alpha-alumina [R-3c, No. 167], pair made of a Mg substitutional on Al and an interstitial Cu atom, charge -1, spin 1/2, about C3 symmetry, nucleus: Cu with 2 Al at 2.12 to 2.35 Å and 6 O at 2.14 to 2.18 Å, part of the defect, 2.12 Å from the atom with the most spin / PBEsol on HSE06 geometries (remark: not checked against measurements; this charge is never the stable one) / nuclear quadrupole coupling constant e²qQ/h of ⁶³Cu -17.5 MHz
C-type yttrium oxide, Cu substitutional on Y, charge 0, spin 1, on the Y site with 6 O at a mean 2.28 Å, about S6 symmetry, nucleus: Cu with 6 O at 2.13 Å, part of the defect and with the most spin / PBEsol on HSE06 geometries (remark: not checked against measurements) / nuclear quadrupole coupling constant e²qQ/h of ⁶³Cu 5.82 MHz